Computed values

crystal, space group, case, functional, remark, result
WTaCN, "Pmm2, orthorhombic", +1% equibiaxial strain in (001), TPSS, -, N(E) within ~0.2 eV of E_F 0.073 states/eV per atom
Ag-In-Bi compound AgInBi, "Imm2, orthorhombic", -, DFT (r2SCAN), -, N(E) within ~0.2 eV of E_F 0.413 states/eV per atom; mean carrier speed at the Fermi energy 9.856 10⁵ m/s
B2 AgMg, "Pm-3m, cubic", +0.75% equibiaxial strain in (111), DFT-PBE, -, N(E) within ~0.2 eV of E_F 0.288 states/eV per atom; mean carrier speed at the Fermi energy 12.83 10⁵ m/s
Ti6BSi2, "P-62m, hexagonal", +2% equibiaxial strain in (0001), DFT-PBE, -, N(E) within ~0.2 eV of E_F 0.642 states/eV per atom; strain energy per atom 10.06 meV per atom; half-trace of the in-plane stress tensor (compression negative) 5.487 GPa
Pt, -, -, DFT (r2SCAN), -, N(E) within ~0.2 eV of E_F 1.771 states/eV per atom; mean carrier speed at the Fermi energy 4.296 10⁵ m/s
ruthenium cobalt silicide (RuCo3Si4), "R3, rhombohedral", "+2% equibiaxial strain in (0001), other strain components zero", DFT-PBE, -, N(E) within ~0.2 eV of E_F 0.591 states/eV per atom; spin polarization P close to the Fermi level -55.06 %; maximum local spin moment 0.305 Bohr magnetons; strain energy per atom 12.92 meV per atom; half-trace of the in-plane stress tensor (compression negative) 8.610 GPa
niobium arsenide (NbAs), "P63/mmc, hexagonal", -, DFT-PBE, -, N(E) within ~0.2 eV of E_F 0.420 states/eV per atom; mean carrier speed at the Fermi energy 2.866 10⁵ m/s; G_H 90.36 GPa; aggregate Young's modulus Y (VRH) 226.8 GPa; elastic constant C11 201.4 GPa; elastic constant C12 99.20 GPa
La-Zn-Tl compound LaZnTl, "P63/mmc, hexagonal", -, DFT (LDA), -, N(E) within ~0.2 eV of E_F 0.637 states/eV per atom
Ag2YB2C, "I4/mmm, tetragonal", -, revPBE, -, N(E) within ~0.2 eV of E_F 0.248 states/eV per atom
Rh-Co compound RhCo3, "P-6m2, hexagonal", -, SCAN, -, N(E) within ~0.2 eV of E_F 0.783 states/eV per atom; mean carrier speed at the Fermi energy 3.839 10⁵ m/s; spin polarization P close to the Fermi level -58.36 %; maximum local spin moment 1.960 Bohr magnetons
titanium chromium nitride (Ti2CrN3), "P-3m1, trigonal", -, DFT-PBEsol, -, N(E) within ~0.2 eV of E_F 0.481 states/eV per atom; spin polarization P close to the Fermi level 15.37 %; maximum local spin moment 1.781 Bohr magnetons
Ba2HfReO6, P4/mmm, +1.12% shear strain between [110] and [001], DFT (LDA), -, N(E) within ~0.2 eV of E_F 0.238 states/eV per atom; strain energy per atom 0.461 meV per atom; shearing stress 0.981 GPa
Ge2SbGaTe5, P3m1, "+3% biaxial strain in the (0001) plane, other dimensions held", r²SCAN+rVV10, doubtful, N(E) within ~0.2 eV of E_F 0.197 states/eV per atom
Sr-Pt-Zn-Ga compound SrPtZnGa, "R3m, rhombohedral", -, DFT-PBEsol, -, N(E) within ~0.2 eV of E_F 0.445 states/eV per atom; mean carrier speed at the Fermi energy 6.126 10⁵ m/s
cobalt zirconium tin hydride (Co2ZrSnH6), "Amm2, orthorhombic", -1.6% equibiaxial strain in (001), DFT-PBEsol, -, N(E) within ~0.2 eV of E_F 0.500 states/eV per atom; spin polarization P close to the Fermi level -10.84 %; maximum local spin moment 0.363 Bohr magnetons; strain energy per atom 3.576 meV per atom; half-trace of the in-plane stress tensor (compression negative) -3.993 GPa
sodium lanthanum titanium sulfide (NaLaTi2S6), "P4/mmm, tetragonal", -, DFT-PBE, -, N(E) within ~0.2 eV of E_F 0.215 states/eV per atom